Pb$_2$TiS$_4$ (Pbam) was studied in r2SCAN+rVV10, where its net magnetic moment μ equals 0.00 Bohr magnetons per atom. MgV$_2$Si$_4$O$_{10}$(OH)F (P-1) was studied in r2SCAN+U, where its net magnetic moment μ equals 0.00 Bohr magnetons per atom. Tl4Sr3O5 (P21/m) was studied in HSE06, where its net magnetic moment μ equals 0.00 Bohr magnetons per atom. K2HgB3CN2 (C2) was studied in r2SCAN+rVV10, where its net magnetic moment μ equals 0.00 Bohr magnetons per atom. RaBe$_{13}$ (Fm-3c) was studied in r2SCAN, where its net magnetic moment μ equals 0.00 Bohr magnetons per atom. Within r2SCAN, Ag3PSe4 (Pmn21) is found to have a net magnetic moment μ of 0.00 Bohr magnetons per atom. Lu$_2$Co$_2$Ga (Immm) was studied in PBEsol, where its net magnetic moment μ equals 0.00 Bohr magnetons per atom. Within r2SCAN, CuBS$_2$ (Pmc2$_1$) is found to have a net magnetic moment μ of 0.00 Bohr magnetons per atom. Within r2SCAN, Ba$_6$Ge$_2$O (P2$_1$/c) is found to have a net magnetic moment μ of 0.00 Bohr magnetons per atom. Within r2SCAN, Zr$_3$NbP$_8$ (Pm) is found to have a net magnetic moment μ of 0.00 Bohr magnetons per atom. RaSi (P2$_1$2$_1$2$_1$) was studied in r2SCAN, where its net magnetic moment μ equals 0.00 Bohr magnetons per atom. Cs$_2$BiS$_2$ (Pc) was studied in r2SCAN+rVV10, where its net magnetic moment μ equals 0.00 Bohr magnetons per atom. Within r2SCAN+U, KMnO(PO4) (Pna2_1, orthorhombic) (remark: the magnetic order is undecided) is found to have a net magnetic moment μ of 0.00 Bohr magnetons per atom. Hg$_3$Cd$_2$Be$_5$Te$_{10}$ (C2) was studied in r2SCAN+rVV10, where its net magnetic moment μ equals 0.00 Bohr magnetons per atom. Ag5IF4 (C2/m) was studied in r2SCAN, where its net magnetic moment μ equals 0.00 Bohr magnetons per atom. V$_2$W$_{10}$N$_{13}$ (I4/mmm) was studied in r2SCAN, where its net magnetic moment μ equals 0.00 Bohr magnetons per atom.